Computed values

[r2SCAN+U] BaCuO2 (barium cuprate) in Cmcm: highest magnetic moment on any atom = 0.55 μB, magnetic polarization J = 0.00 T, lowest energy among non-FM spin configurations, referenced to FM = -163.6 meV per magnetic atom
[r2SCAN+U] NdCu3Al4O12 in Im-3: compression modulus = 229 GPa
[a symmetry test for polarity (on r2SCAN+D4's structure)] NbSe2I2 in C2/m: intrinsic ferroelectric switching field E_sw = 0 MV/cm
[HSE06, of the electrons alone, at long wavelengths] LaTa3O6 in P6_322: birefringence = 0.857, optical index n = 2.687
[r2SCAN] Hf2SnO6 in P21/c: calculated E_g = 3.26 eV
[r2SCAN] Ca2BiNbO6 in P2_1/c, (0 1 1) facet: surface energy per unit area = 0.71 J m-2
[r2SCAN] Zr3BeB5 in P-6m2: formation energy = -0.90 eV per atom
[r2SCAN] CaY2Cu15 in P6/mmm: density = 7.41 g/cm^3, energy relative to competing phases = 1 meV per atom, cohesive energy (E_coh) = 3.98 eV per atom, DOS at E_F = 0.44 per eV per atom
[r2SCAN+rVV10] KGeSb in Pnma: density = 3.68 g/cm^3, energy relative to competing phases = 110 meV per atom, cohesive energy (E_coh) = 2.86 eV per atom
[HSE06] Zn4TeS3 in I-42m: calculated E_g = 2.74 eV
[r2SCAN] Sc2PS in P4/mmm: density = 3.49 g/cm^3, energy relative to competing phases = 1 meV per atom, cohesive energy (E_coh) = 5.55 eV per atom, DOS at E_F = 0.34 per eV per atom
[Boltzmann equation in r2SCAN+rVV10, with Ge's mass set to 32] GeOsS in Pmn2_1, temperature: 300, mass of: Ge, mass: 32.0: off-diagonal share of the phonon thermal conductivity at 300 K from r2SCAN Boltzmann transport with one atomic species assigned a different mass = 0.00 %, r2SCAN BTE 4ph share of heat-carrying phonon scattering at T = 300 K with mass substitution on one element = 2.0 %, mean free path above which phonons carry half of the heat at 300 K (Boltzmann transport equation, r²SCAN, altered mass for one element) = 107.3 nm, κ_ph,a (300 K, r2SCAN BTE, modified mass for one atomic species) = 31.90 W/m·K, b-axis lattice thermal conductivity at 300 K (BTE, r2SCAN) with the atomic mass of one element changed = 27.51 W/m·K, lattice thermal conductivity along the c axis at 300 K (BTE, r2SCAN, one element's mass modified) = 28.03 W/m·K
[r2SCAN+U] Ni4TaNb4Sb3O24 in P-1: formation energy = -2.27 eV per atom
[r2SCAN linear response, Monte Carlo] Mn3FeNi6 in Cm, transition: Curie: linear-response Curie temperature T_C = 906 K
[HSE06 with spin-orbit coupling where it matters, over all directions] alpha-tin selenide: effective mass of electrons = 0.22 m0
[r2SCAN, for the best-conducting or the mean polarisation] MgAuAl in P4/nmm: E_pl of the lowest plasmon mode (best-conducting or average polarization) = 8.39 eV